Calculated properties

formula; system; method; remark; work function of the surface without the monolayer [eV]
bare Cu(110); ordered monolayer of the carboxylic acid C13H26O2 (R-COOH → RCOO* + ½ H2, R = dodecyl), 5.58 molecules per nm², 1 per cell; optB88-vdW on rev-vdW-DF2 geometries; "not checked against measurements; noisy by about 0.05 eV"; 4.76
clean θ-TaN(0001) (Ta-terminated); ordered monolayer of the amine C8H19N (R-NH2 → RNH2*, R = octyl), 2-molecule cell, 3.84 molecules/nm²; BEEF-vdW on rev-vdW-DF2 geometries; not checked against measurements; 5.25
bare Pt(111); ordered monolayer of the phosphonic acid C7H9O3P (R-PO(OH)2 → RPO3H* + ½ H2, R = benzyl), 3.75 molecules per nm², 1 per cell; BEEF-vdW on rev-vdW-DF2 geometries; not checked against measurements; 5.92
bare Al(111); ordered monolayer of the phosphonic acid C10H6F17O3P (R-PO(OH)2 → RPO3* + H2, R = 1H,1H,2H,2H-perfluorodecyl), 3.63 molecules per nm², 1 per cell; BEEF-vdW on rev-vdW-DF2 geometries; not checked against measurements; 4.29
bare ZrN(100) surface; ordered monolayer of the thiol C8H18S (R-SH → RS* + ½ H2, R = octyl), 1-molecule cell, 3.18 molecules/nm²; optB88-vdW on rev-vdW-DF2 geometries; "not checked against measurements; noisy by about 0.05 eV"; 2.70
clean Rh(111); ordered monolayer of the sulfonic acid C4H10O3S (R-SO3H → RSO3* + ½ H2, R = butyl), 1-molecule cell, 4.02 molecules/nm²; optB88-vdW on rev-vdW-DF2 geometries; "not checked against measurements; noisy by about 0.05 eV"; 5.45
clean Ni(111); ordered monolayer of the thiol C8H18S (R-SH → RS* + ½ H2, R = octyl), 1-molecule cell, 4.81 molecules/nm²; optB88-vdW on rev-vdW-DF2 geometries; "not checked against measurements; noisy by about 0.05 eV"; 5.38
clean Ir(111); ordered monolayer of the carboxylic acid C7HF5O2 (R-COOH → RCOO* + ½ H2, R = pentafluorophenyl), 2-molecule cell, 3.93 molecules/nm²; optB88-vdW on rev-vdW-DF2 geometries; "not checked against measurements; noisy by about 0.05 eV"; 5.77
bare NiAl(110) surface; ordered monolayer of the carboxylic acid C7H5F9O2 (R-COOH → RCOO* + ½ H2, R = 1H,1H,2H,2H-perfluorohexyl), 1-molecule cell, 2.89 molecules/nm²; optB88-vdW on rev-vdW-DF2 geometries; "not checked against measurements; noisy by about 0.05 eV"; 4.89
bare Ti(0001); ordered monolayer of the amine C6H7N (R-NH2 → RNH2*, R = phenyl), 3.37 molecules per nm², 1 per cell; optB88-vdW on rev-vdW-DF2 geometries; "not checked against measurements; r2SCAN+rVV10's magnetism here may be an artefact; noisy by about 0.05 eV"; 4.58